DFT results

Formula  Symmetry  Functional  Remark  Highest phonon wavenumber at q = 0 (without LO–TO splitting) [cm^-1]
SnGeSiO₆  P2, No. 3  SevenNet-0 (machine-learned potential)  without LO-TO splitting  1063
SnWO5  Pmm2  CHGNet 0.3.0 (machine-learned potential)  doubtful; without LO-TO splitting  872